DFT results

Task: estimate the r²SCAN result for orthorhombic Y2Cu2Zn (Immm).
Answer: electron-phonon coupling constant λ 0.686 and electron mean free path (EMFP) at 300 K 3.431 nm

Task: estimate the r²SCAN result for orthorhombic Ca2Pd2In (Immm) (at the lattice parameters of Ca2Pd2Ag).
Answer: electron-phonon coupling constant λ 0.301 and electron mean free path (EMFP) at 300 K 10.26 nm

Task: estimate the r²SCAN result for orthorhombic TaW2Si6 (C222).
Answer: electron-phonon coupling constant λ 0.306 and electron mean free path (EMFP) at 300 K 7.574 nm

Q: What does r²SCAN give for cubic Pt7Ga (Fm-3m)?
A: The electron-phonon coupling constant λ is 0.605 and the electron mean free path (EMFP) at 300 K is 3.139 nm.

Q: What does r²SCAN give for C15 TaV2 (remark: doubtful)?
A: The electron-phonon coupling constant λ is 1.188 and the electron mean free path (EMFP) at 300 K is 1.334 nm.

Task: estimate the r²SCAN result for cubic Nb6VAl (Pm-3).
Answer: electron-phonon coupling constant λ 0.501 and electron mean free path (EMFP) at 300 K 2.298 nm

Q: What does GGA-PBEsol give for orthorhombic Mo4W3Al (Pmmm) (at the lattice parameters of Ta4W3Al)?
A: The electron-phonon coupling constant λ is 0.640 and the electron mean free path (EMFP) at 300 K is 3.274 nm.

Task: estimate the GGA-PBEsol result for cubic VSi (P213) (at the lattice parameters of WSi).
Answer: electron-phonon coupling constant λ 0.347 and electron mean free path (EMFP) at 300 K 4.647 nm